DFT results

According to rMS-RPBEl, Au incorporated on the Cu sublattice (AuCu) in chalcostibite copper antimony disulfide (Pnma) (1 in every 8 substituted) has a calculated widest band gap in the vicinity of the Fermi level of 0.821 eV and a calculated energy gap between occupied and unoccupied states of 0.821 eV. Experiment gives undoped CuSbS2 (Pnma) a band gap of 1.5 eV (approximate).
At the HISS level, O incorporated on the F sublattice (O_F) (site 3 of 3) in monoclinic CaVF5 (C2/c) (1 in every 20 substituted) shows a calculated widest band gap in the vicinity of the Fermi level of 5.008 eV, a calculated energy gap between occupied and unoccupied states of 5.008 eV, a net μ_spin per cell of 7 Bohr magnetons and a max. atomic spin moment ms of 1.639 Bohr magnetons.